Simulation summary

Compound; Space group; Case; Method; Remark; Result
ScTiRuRh(331); #216; -; r2SCAN; -; surface energy σ 2.35 J/m^2
CaB2C16; #12; -; r2SCAN; -; "modulus of rigidity (G) 85 GPa; elastic modulus 203 GPa"
GaV4N3; P63/mmc; -; LDA; -; "modulus of rigidity (G) 169 GPa; elastic modulus 424 GPa"
Ti2TaMoC4; #10; -; PBEsol; -; formation energy per atom -0.68 eV per atom
TlYTe2(0001); #166; alt. termination; r²SCAN+rVV10; may be polar; surface energy σ 0.72 J/m^2
Cs2CdGeTe4(110); #121; -; r²SCAN+rVV10; -; surface energy σ 0.26 J/m^2
Ir3Ge2Te(100); #14; -; r²SCAN+rVV10; -; surface energy σ 0.79 J/m^2
K2MgNb4O8; R-3m; gap: G0W0; the Bethe-Salpeter equation (on r²SCAN's bands, from G0W0's gap); -; calculated first bright exciton energy (based on the G0W0 gap) 2.28 eV